GaPtCaBa in No. 160 / TM / calculated band gap: 0.0 eV
Al2GaIn3As6 in No. 156 / r2SCAN / energy of formation: -0.5 eV per atom
PdTa2Sb3 in No. 115 / HISS / calculated band gap: 0.0 eV
LiNbO3-type magnesium metasilicate / HSE06 / calculated band gap: 7.5 eV [observed: MgSiO3 (enstatite, Pbca): band gap = 8.8 eV (300 K, normal-incidence specular reflectance)]
RaBaSe2 in No. 47, 3 + 3 superlattice / HSE06 / calculated band gap: 2.9 eV
AlIn2Sc2N5 in No. 160 / HSE06 / volume: 11 Å³ per atom
In2AlAsSb2 in P3m1 / r2SCAN / lowest optical phonon at the zone centre (negative if imaginary): 34.45 cm⁻¹ / mean lattice thermal conductivity at 300 K: 12.97 W/(m K) / lattice thermal conductivity across the c axis at 300 K: 14.24 W/(m K) / lattice thermal conductivity along the c axis at 300 K: 10.43 W/(m K) / mean lattice thermal conductivity at 300 K with a single isotope of each element: 13.05 W/(m K)
SnRh5 in No. 155 / r2SCAN / density: 11.95 g/cm³ / mean distance to the nearest neighbour: 2.709 Å / lattice constant a: 4.780 Å / lattice constant c: 13.34 Å / mean distance from the Rh site to its 12 nearest neighbours: 2.747 Å